Task: estimate the GGA-PBEsol result for orthorhombic LaY2Ga in Pmm2, #25.
Answer: computed band gap 0.00 eV

Task: estimate the MACE-MPA-0+D3(BJ) (machine-learned potential) result for rhombohedral YSc2AlN4 in R3m, #160.
Answer: second-order elastic constant C44 141.3 GPa, ν (Hill average) 0.219, longitudinal acoustic velocity (polycrystalline average) 8.997 km s⁻¹, polycrystalline transverse sound velocity 5.395 km s⁻¹ and Debye temperature (elastic) 793.9 K

Q: What does GGA-PBEsol give for hexagonal B4AsP3 in P63mc, #186?
A: The second-order elastic constant C33 is 443.3 GPa, the second-order elastic constant C44 is 126.2 GPa, the highest phonon frequency at q = 0 for the cell used in the calculation is 793.1 1/cm, the energy relative to the composition-weighted average of BP and BAs in their P63mc forms is 6.231 meV/atom, the ν (Hill average) is 0.139 and the empirically estimated Vickers hardness is 23.31 GPa.

Task: estimate the GGA-PBEsol result for monoclinic Ta6C5 in C2/m, #12.
Answer: mean density of states in a window of roughly ±0.4 eV centred on EF 0.315 states/eV per atom, GH 187.3 GPa, Young's modulus E in the Hill approximation 462.1 GPa, ν (Hill average) 0.234, longitudinal acoustic velocity (polycrystalline average) 6.062 km s⁻¹ and polycrystalline transverse sound velocity 3.574 km s⁻¹

Q: What does PBEsol+D4 give for cubic ordered Mg0.75Hg0.25S in P-43m, #215?
A: The static relative permittivity is 8.6.

Task: estimate the GGA-PBEsol result for L12 Ni3Fe (-2% uniaxial strain along [110]) (remark: without LO-TO splitting).
Answer: highest Γ-point phonon frequency 303 1/cm

Task: estimate the LDA result for tetragonal K3In2Br5 in I4/mmm, #139 (+3.38% shear strain between [110] and [001]).
Answer: energy relative to the unstrained structure 0.378 meV/atom and shear stress τ 0.109 GPa

Task: estimate the rev-vdW-DF2 result for trigonal VWCN in P3m1, #156 (+0.8% uniaxial strain along [11-20]).
Answer: mean density of states in a window of roughly ±0.2 eV centred on EF 0.222 states/eV per atom and mean Fermi speed 2.672 10⁵ m/s